Simulation summary

Formula  Space group  Case  Functional  Remark  Result
Zr3Pt  Pm-3n  -  HSE03  -  computed band gap 0.00 eV
ReS3SeV  P3m1  -  HSE06+D3(BJ)  -  computed band gap 0.00 eV
C2N4Si  Pn-3m  at a pressure of 1 GPa  HLE16  -  ε∞ (isotropic average) 2.332; orientationally averaged refractive index in the long-wavelength limit 1.527; ne − no 0.000
AsCs2Mg2P  P4mm  -  DFT-PBEsol  -  electron effective mass m* 0.40 m₀
As4Ge2HgMg  I-4  -  DFT-HSE06  -  mean atomic volume 25.0 Å3/atom
MgHgO2  R-3m  -  DFT (LDA)  doubtful: it includes the strain energy of another functional's geometry  formation enthalpy -1.80 eV per atom
Al2Mg2SeTe4  P-3m1  -1% axial strain in the [1-100] direction  r2SCAN+D3(BJ)  -  mean atomic volume 28.2 Å3/atom
Ge2O  P-3m1  -  r2SCAN+SOC  -  mean density of states in a window of roughly ±0.2 eV centred on EF 0.323 states/eV per atom